DFT results

Calculations on LaAlBi2 (P6/mmm, hexagonal) with DFT (r2SCAN) yield a formation energy from the elements of -0.6 eV per atom.
Calculations on AgPd7Al8 (Cm, monoclinic) with SG4 yield a calculated E_gap of 0.0 eV.
With r2SCAN+D3(BJ), we obtain for AsSeBr (P3m1, trigonal) a calculated lowest direct bandgap of 1.401 eV.
Calculations on Ni2Pd2Sn3 (Amm2, orthorhombic) with DFT-LDA yield a V/N of 17 Å³/atom.
Calculations on VNiCoGa (F-43m, cubic) (using the VIrCoGa cell parameters) with DFT (PBEsol) yield a magnetic moment of 0.3 μB per atom.
With OFR2, we obtain for RuCl2F6 (R-3, rhombohedral) a magnetic moment of 0.2 μB per atom.
Calculations on Nb10Cr (C2/m) with DFT (r2SCAN) yield a D_calc of 8.502 g cm⁻³, an avg. NN distance r_NN of 2.737 angstrom, a lattice parameter a of 13.33 angstrom, a b lattice parameter of 4.684 angstrom, a c-axis length of 7.013 angstrom and a β (conventional cell) of 119.0 °.
Calculations on MnNiSn (Cmcm, orthorhombic) with DFT (r2SCAN) yield a formation energy from the elements of -0.2 eV per atom.
With DFT (PBEsol), we obtain for RhNi3Al4 (P4/mmm, tetragonal) a lowest Γ-point phonon frequency excluding acoustic modes (imaginary reported as negative) of 129.6 cm-1.
With DFT (r2SCAN), we obtain for HfZrSn2As2 (I-4m2, tetragonal) a D_calc of 8.425 g cm⁻³, an avg. NN distance r_NN of 2.787 angstrom, a lattice parameter a of 7.823 angstrom and a c-axis length of 16.93 angstrom.
With HSE06+BSE, we obtain for Ca2USb2O10 (C2/m, monoclinic) (remark: doubtful) a binding energy E_bind of the lowest momentum-direct exciton of 2.280 eV and a spectral position of the lowest-energy bright exciton of 3.616 eV.
Calculations on Ba2La2O5 (P21/c, monoclinic) (biaxial ε_∥ = +1.5%, (001) plane) with evGW0@r2SCAN yield a calculated E_gap of 5.8 eV.
With DFT (PBEsol), we obtain for Sc4CSeS2 (P-1, triclinic) (biaxial ε_∥ = +2.4%, (001) plane) a mean density of states in a window of roughly ±0.4 eV centred on E_F of 0.342 states/eV per atom, an E_strained − E_unstrained of 12.27 meV/atom and an avg. in-plane stress (+ = tension) of 4.770 GPa.
Calculations on PtCu3Al (Imm2, orthorhombic) with WC yield a mean density of states in a window of roughly ±0.2 eV centred on E_F of 0.308 states/eV per atom.
With MS2, we obtain for CTe2 (P42/mnm, tetragonal) (under 1.5 GPa) (remark: doubtful: the gap is so narrow that the bands may be inverted) an electron effective mass m* of 0.49 m_0.
Calculations on C18H10Cl2O2S2 (P-1) (at 1 GPa) with DFT-LDA (remark: doubtful) yield a harmonic mean of the directional hole effective masses of 4.619 m_0.